AgMg19Ge20N40 [P1]
functional: DFT (r2SCAN)
remark: the magnetic order is undecided
largest atomic moment: 0.26 μB
magnetisation: 0.01 T
lead of parallel spins over the best other order: -1 meV per magnetic atom

Ni4ZnGa3 [#65], slab: large
functional: DFT (r2SCAN)
adsorption energy of H by r2SCAN: -0.48 eV
adsorption energy of Cl by r2SCAN: -1.06 eV
adsorption energy of H less that of Cl by r2SCAN: 0.58 eV